- MnPdTeO6 [P312, No. 149]: r²SCAN+U K0 148 GPa
- Zr3TaRe4 [Im-3m]: r²SCAN K0 227 GPa
- Rb2AuBi [Cmcm, No. 63]: r²SCAN+rVV10 K0 17 GPa
- CrMo2O6 [Pnnm, No. 58]: r²SCAN+U K0 237 GPa
- ScBe3AlC3 [R3m, No. 160]: r²SCAN K0 187 GPa
- CrV2O2F4 [Pmn21, No. 31]: r²SCAN+U K0 147 GPa
- GeSiO4 [I-4, No. 82]: r²SCAN K0 28 GPa
- orthorhombic YNiO3: r²SCAN K0 198 GPa